DFT (r2SCAN) predicts that Si: silicon with 3 B added and 4 Si removed, in charge state −1, structure a0a5e8 has an energy from the start of -0.45 eV.

PBEsol gives HfO2: the (−111) surface of monoclinic HfO2 with 3 F, 1 O and 2 H added, structure cb5dfe an energy from the start of -3.43 eV.

PBEsol gives GaN: GaN with 4 H added, structure 56cb5c an energy from the start of -3.20 eV.